Calculated properties

The point defect Ti<sub>Sr</sub> in SrTiN<sub>2</sub> (P4/nmm, tetragonal) was studied in HSE06 hybrid DFT (remark: further charges may be stable), where its trap level E<sub>t</sub> − E<sub>v</sub> (2+/1+) equals 1.32 eV and its trap depth E<sub>c</sub> − E<sub>t</sub> (2+/1+) equals 0.64 eV.
Within HSE06 hybrid DFT, the point defect Sb<sub>Se</sub> in Sr<sub>2</sub>Si<sub>2</sub>Se<sub>5</sub> (P2<sub>1</sub>/c, monoclinic) (Wyckoff 4e, x = 0.09, y = 0.08, z = 0.94) is found to have a trap level E<sub>t</sub> − E<sub>v</sub> (1+/0) of 1.23 eV, a trap depth E<sub>c</sub> − E<sub>t</sub> (1+/0) of 1.62 eV, a trap level E<sub>t</sub> − E<sub>v</sub> (0/1-) of 1.24 eV and a trap depth E<sub>c</sub> − E<sub>t</sub> (0/1-) of 1.61 eV.
The point defect Mg<sub>Cu</sub> in AgCuHgSiSe<sub>4</sub> (I-4, tetragonal) was studied in HSE06 hybrid DFT (remark: further charges may be stable), where its trap level E<sub>t</sub> − E<sub>v</sub> (1+/0) equals 0.85 eV and its trap depth E<sub>c</sub> − E<sub>t</sub> (1+/0) equals 0.00 eV.
Within HSE06 hybrid DFT, the point defect V<sub>O</sub> in SrCa(CO<sub>3</sub>)<sub>2</sub> (Pmc2<sub>1</sub>, orthorhombic) (Wyckoff 2b, (x, y, z) = (0.5, 0.15, 0.88)) is found to have a trap level E<sub>t</sub> − E<sub>v</sub> (2+/1+) of 2.18 eV, a trap depth E<sub>c</sub> − E<sub>t</sub> (2+/1+) of 4.60 eV, a trap level E<sub>t</sub> − E<sub>v</sub> (1+/0) of 2.73 eV, a trap depth E<sub>c</sub> − E<sub>t</sub> (1+/0) of 4.06 eV, a trap level E<sub>t</sub> − E<sub>v</sub> (0/1-) of 5.94 eV and a trap depth E<sub>c</sub> − E<sub>t</sub> (0/1-) of 0.84 eV.
Within r2SCAN+rVV10 with HSE06 band edges, the point defect Cl<sub>Se</sub> in In<sub>6</sub>Se<sub>7</sub> (P2<sub>1</sub>/m, monoclinic) (Wyckoff 2e, x = 0.83, y = 0.25, z = 0.97) (remark: further charges may be stable) is found to have a trap level E<sub>t</sub> − E<sub>v</sub> (1+/0) of 0.30 eV and a trap depth E<sub>c</sub> − E<sub>t</sub> (1+/0) of 0.00 eV.
The Ca<sub>Y</sub>-N<sub>O</sub> complex in cubic Y<sub>2</sub>O<sub>3</sub> (Ia-3, cubic) was studied in r2SCAN meta-GGA, where its trap level E<sub>t</sub> − E<sub>v</sub> (3+/2+) equals 0.49 eV, its trap level E<sub>t</sub> − E<sub>v</sub> (2+/1+) equals 1.28 eV, its trap level E<sub>t</sub> − E<sub>v</sub> (1+/1-) equals 1.31 eV and its trap level E<sub>t</sub> − E<sub>v</sub> (1-/2-) equals 2.30 eV.
Mg on Sc's site in KSc2F7 (Cmmm) was studied in r2SCAN with HSE06 band edges (remark: further charges may be stable), where its trap level E<sub>t</sub> − E<sub>v</sub> (0/1-) equals 3.10 eV and its trap depth E<sub>c</sub> − E<sub>t</sub> (0/1-) equals 5.24 eV.
The point defect V<sub>As</sub> in Ba<sub>3</sub>Al<sub>3</sub>As<sub>5</sub> (R-3c, rhombohedral) (Wyckoff 18e, x = 0.63, y = 0, z = 0.25) was studied in r2SCAN+rVV10 with HSE06 band edges (remark: further charges may be stable), where its trap level E<sub>t</sub> − E<sub>v</sub> (3+/2+) equals 0.03 eV, its trap depth E<sub>c</sub> − E<sub>t</sub> (3+/2+) equals 1.92 eV, its trap level E<sub>t</sub> − E<sub>v</sub> (2+/1+) equals 0.05 eV, its trap depth E<sub>c</sub> − E<sub>t</sub> (2+/1+) equals 1.90 eV, its trap level E<sub>t</sub> − E<sub>v</sub> (1+/0) equals 1.37 eV and its trap depth E<sub>c</sub> − E<sub>t</sub> (1+/0) equals 0.58 eV.
The Al<sub>Hf</sub>-Cu<sub>i</sub> complex in m-HfO<sub>2</sub> was studied in HSE06 hybrid DFT, where its trap level E<sub>t</sub> − E<sub>v</sub> (0/2-) equals 5.26 eV and its trap depth E<sub>c</sub> − E<sub>t</sub> (0/2-) equals 0.43 eV.
Within HSE06 hybrid DFT, N on O's site in Sr2MgUO6 (P21/c) (site 4e at 0.18 0.21 0.46) is found to have a trap level E<sub>t</sub> − E<sub>v</sub> (3+/2+) of 0.25 eV, a trap depth E<sub>c</sub> − E<sub>t</sub> (3+/2+) of 3.79 eV, a trap level E<sub>t</sub> − E<sub>v</sub> (2+/0) of 1.53 eV, a trap depth E<sub>c</sub> − E<sub>t</sub> (2+/0) of 2.51 eV, a trap level E<sub>t</sub> − E<sub>v</sub> (0/1-) of 1.71 eV and a trap depth E<sub>c</sub> − E<sub>t</sub> (0/1-) of 2.33 eV.
The point defect H<sub>i</sub> in AgAlO<sub>2</sub> (Pna2<sub>1</sub>, orthorhombic) was studied in r2SCAN with HSE06 band edges, where its trap level E<sub>t</sub> − E<sub>v</sub> (1+/0) equals 2.32 eV and its trap depth E<sub>c</sub> − E<sub>t</sub> (1+/0) equals 0.07 eV.
N on O's site in CsK2Ho(PO4)2 (P-3m1) (site 6i at 0.18 0.82 0.66) was studied in HSE06 hybrid DFT (remark: 4f levels left out), where its trap level E<sub>t</sub> − E<sub>v</sub> (1+/0) equals 1.12 eV, its trap depth E<sub>c</sub> − E<sub>t</sub> (1+/0) equals 5.69 eV, its trap level E<sub>t</sub> − E<sub>v</sub> (0/1-) equals 2.69 eV and its trap depth E<sub>c</sub> − E<sub>t</sub> (0/1-) equals 4.11 eV.
Within HSE06 hybrid DFT, the La<sub>Zr</sub>-N<sub>O</sub> complex in HfZrO<sub>4</sub> (Pc, monoclinic) (atomically ordered alloy) is found to have a trap level E<sub>t</sub> − E<sub>v</sub> (2+/1+) of 1.78 eV, a trap depth E<sub>c</sub> − E<sub>t</sub> (2+/1+) of 3.80 eV, a trap level E<sub>t</sub> − E<sub>v</sub> (1+/0) of 1.94 eV, a trap depth E<sub>c</sub> − E<sub>t</sub> (1+/0) of 3.64 eV, a trap level E<sub>t</sub> − E<sub>v</sub> (0/2-) of 2.29 eV and a trap depth E<sub>c</sub> − E<sub>t</sub> (0/2-) of 3.29 eV.
Within DD-RSH-CAM, the point defect Cl<sub>O</sub> in takedaite (Ca<sub>3</sub>(BO<sub>3</sub>)<sub>2</sub>) is found to have a trap level E<sub>t</sub> − E<sub>v</sub> (1+/1-) of 6.17 eV and a trap depth E<sub>c</sub> − E<sub>t</sub> (1+/1-) of 2.62 eV.
Within HSE06 hybrid DFT, Ta on U's site in Li4UO5 (I4/m) is found to have a trap level E<sub>t</sub> − E<sub>v</sub> (1+/1-) of 0.96 eV and a trap depth E<sub>c</sub> − E<sub>t</sub> (1+/1-) of 3.08 eV.
Within HSE06 hybrid DFT, Li on Al's site in wurtzite AlN (P63mc) is found to have a trap level E<sub>t</sub> − E<sub>v</sub> (1+/0) of 0.48 eV, a trap depth E<sub>c</sub> − E<sub>t</sub> (1+/0) of 5.12 eV, a trap level E<sub>t</sub> − E<sub>v</sub> (0/1-) of 1.10 eV, a trap depth E<sub>c</sub> − E<sub>t</sub> (0/1-) of 4.50 eV, a trap level E<sub>t</sub> − E<sub>v</sub> (1-/2-) of 1.81 eV and a trap depth E<sub>c</sub> − E<sub>t</sub> (1-/2-) of 3.79 eV.